gaseous CH3CH2SSCH2CH2 by ωB97M-V//ωB97X-D3(BJ) (remark: not checked against measurements) => electron affinity (adiabatic, anion in loosely held pieces) 2.17 eV
gaseous HSCH2CH2SH, name: 1,2-ethanedithiol by B2GP-PLYP-D3(BJ)//ωB97X-D3(BJ) (remark: not checked against measurements; the ion is at best metastable) => electron affinity (adiabatic, anion in loosely held pieces) -0.24 eV, VDE (anion optimizes to a loose complex of fragments) 2.88 eV
gaseous SeHMe, name: hydrido(methyl)selenium by ωB97M-V//ωB97X-D3(BJ) (remark: not checked against measurements; the ion is at best metastable) => electron affinity (adiabatic, anion in loosely held pieces) -0.49 eV
gaseous BMe2(NSi2H6), name: (disilylamino)dimethylborane by PBE0-D3(BJ)//ωB97X-D3(BJ) (remark: not checked against measurements; the ion is at best metastable) => AEA -0.60 eV, anion VDE 0.88 eV
gaseous FeOF2, name: difluorooxoiron by PBE0-D3(BJ)//ωB97X-D3(BJ) (remark: not checked against measurements; the double hybrid and the other functionals disagree) => AEA 3.61 eV
gaseous ZrF4(PMe3), name: tetrafluoro(trimethylphosphine)zirconium by ωB97M-V//ωB97X-D3(BJ) (remark: not checked against measurements; the ion is at best metastable; a dipole-bound anion wouldn't show in this basis) => AEA -0.01 eV
gaseous VI4, name: vanadium tetraiodide by B2GP-PLYP-D3(BJ)//ωB97X-D3(BJ) (remark: not checked against measurements) => AEA 3.41 eV
gaseous TiCpF2, name: (cyclopentadienyl)difluorotitanium by PBE0-D3(BJ)//ωB97X-D3(BJ) (remark: not checked against measurements; a ground state's spin is unsure) => AEA 0.57 eV, anion VDE 0.97 eV
gaseous SnCl2(NCO), name: dichloro(isocyanato)tin by ωB97M-V//ωB97X-D3(BJ) (remark: not checked against measurements) => AEA 4.19 eV
gaseous InH(NHtBu), name: (tert-butylamido)hydridoindium by ωB97M-V//ωB97X-D3(BJ) (remark: not checked against measurements) => AEA 1.62 eV
gaseous Rh(O)H, name: hydridooxorhodium by r2SCAN-D4//ωB97X-D3(BJ) (remark: not checked against measurements; a ground state's spin is unsure) => AEA 1.75 eV, anion VDE 1.82 eV
gaseous SnMe3(NSi2H6), name: (disilylamido)trimethyltin by r2SCAN-D4//ωB97X-D3(BJ) (remark: not checked against measurements; the ion is at best metastable) => AEA 0.18 eV, anion VDE 1.85 eV
gaseous NbO(OH), name: hydroxooxoniobium by B2GP-PLYP-D3(BJ)//ωB97X-D3(BJ) (remark: not checked against measurements; a ground state's spin is unsure) => AEA 0.99 eV, anion VDE 1.15 eV
gaseous VCp, name: (cyclopentadienyl)vanadium by CCSD(T)//ωB97X-D3(BJ) (remark: not checked against measurements; a ground state's spin is unsure) => AEA 0.31 eV, anion VDE 0.30 eV
gaseous Mg(SiH3), name: (silyl)magnesium by ωB97M-V//ωB97X-D3(BJ) (remark: not checked against measurements) => AEA 1.29 eV
gaseous RuCp(dmpd), name: (cyclopentadienyl)(2,4-dimethylpentadienyl)ruthenium by ωB97M-V//ωB97X-D3(BJ) (remark: not checked against measurements; the ion is at best metastable) => adiabatic EA (anion rearranges during geometry optimization) -0.50 eV, anion vertical detachment energy (after anion rearrangement) 1.15 eV
gaseous ZnMe(SMe), name: (methanethiolato)(methyl)zinc by CCSD(T)//ωB97X-D3(BJ) (remark: not checked against measurements; the ion is at best metastable) => AEA -0.01 eV, anion VDE 0.95 eV
gaseous Mn(CO)2, name: dicarbonylmanganese by ωB97M-V//ωB97X-D3(BJ) (remark: not checked against measurements; a ground state's spin is unsure; spin-contaminated) => AEA 0.71 eV, anion VDE 0.85 eV
gaseous NsBu2, name: di-sec-butylaminyl radical by ωB97M-V//ωB97X-D3(BJ) => AEA 0.82 eV
gaseous CrO3, name: chromium trioxide by CCSD(T)//ωB97X-D3(BJ) (remark: not checked against measurements; a large triples correction; spin-contaminated) => AEA 3.56 eV, anion VDE 3.54 eV
gaseous HfCp(OMe)2, name: (cyclopentadienyl)dimethoxohafnium by B2GP-PLYP-D3(BJ)//ωB97X-D3(BJ) (remark: not checked against measurements; more diffuse functions might bind the anion more; the ion is at best metastable) => AEA 0.11 eV, anion VDE 0.16 eV
gaseous MoI, name: molybdenum monoiodide by r2SCAN-D4//ωB97X-D3(BJ) (remark: not checked against measurements) => AEA 1.45 eV
gaseous CHF2Br, name: bromodifluoromethane by ωB97M-V//ωB97X-D3(BJ) (remark: not checked against measurements) => electron affinity (adiabatic, anion in loosely held pieces) 0.80 eV
gaseous AsH2(OEt), name: ethoxyarsine by CCSD(T)//ωB97X-D3(BJ) (remark: not checked against measurements; the ion is at best metastable) => AEA -0.39 eV, anion VDE 0.72 eV